DFT results

Formula  Case  Functional  Remark  Result
amorphous In-Ga-Zn-O (In:Ga:Zn = 2:1:1)  interstitial H (charge -1; with two electrons trapped on metals)  r2SCAN meta-GGA  not checked against measurements; a learned potential made the glass; without the cell's charged background, about 0.2 eV higher per unit of positive charge; with the core hole its sign may differ; most sites may ionize in a larger cell; some sites aren't minima in HSE06; most sites include a lasting rearrangement of the glass; most sites are probably less stable than at charge +1  initial-state O 1s binding energy shift (averaged over non-hydroxyl O within 4 Å of the defect, relative to the same atoms in the defect-free structure, mean of 33 sites) -0.07 eV; initial-state O 1s ⟨E_B(with defect) − E_B(without defect)⟩ over the same non-OH O atoms within 4 Å of the defect (minimum of 33 sites) -0.29 eV; initial-state O 1s BE shift (avg. over non-OH O within 4 Å of the defect vs. same atoms without it, max. of 33 sites) 0.24 eV
a-Ga-Zn-O (cation ratio Ga:Zn = 1:1)  Ga atom (with a share of the trapped electrons; neighbours O at 1.87, 1.93 and 1.95 Å; nearest metal Ga at 2.49 Å; 1.63 Å from the defect) at an O vacancy (charge 0; the missing O was bonded to 2 Ga and 2 Zn; nearest metals Ga at 1.2 Å, Ga at 1.6 Å, Zn at 2.4 Å, Zn at 2.4 Å and Zn at 3.4 Å)  r2SCAN meta-GGA  not checked against measurements; a learned potential made the glass; with the core hole its sign may differ  initial-state gallium 1s core-electron binding energy minus its mean value in the film without defects 0.21 eV; initial-state Ga 1s core-level shift (CLS) from the same atom's binding energy in the pristine structure 0.09 eV
amorphous In-Ga-Zn oxide (In:Ga:Zn = 3:1:1)  O atom (neighbours Zn at 1.96 Å (which has 4 O), Zn at 2.05 Å (4 O), In at 2.15 Å (6 O), In at 2.21 Å (6 O)), defect-free, quenched sample 5, 1 eV broadening, energy scale calibrated to ZnO's measured peak  r²SCAN with half a core hole  such values missed their lab check; a learned potential made the glass  leading-edge position of the O K-edge XAS at σ_abs = 0.25 Mb 531.85 eV; intensity-weighted mean energy of the O K-edge absorption (528–548 eV) 538.57 eV; position of the 1st of 3 absorption peaks at the O K edge 534.2 eV; hν at the 2nd of 3 O K-edge absorption maxima 537.6 eV; energy of the 3rd of 3 peaks in the O K-edge XAS spectrum 539.9 eV
Y-substituted polar orthorhombic HfO2 with Y on 12.5% of cation sites and 3.12% of the O sites vacant to compensate it  film constrained in plane to the (111) net of the polar phase, biaxially strained by -2%, own lowest-energy orientation, alloy modeled by one Hf28Y4O62 SQS  r²SCAN+rVV10  not checked against measurements  pseudocubic short-axis length 5.045 Å; intermediate pseudo-cubic cell parameter 5.080 Å; longest edge of the pseudocubic cell 5.196 Å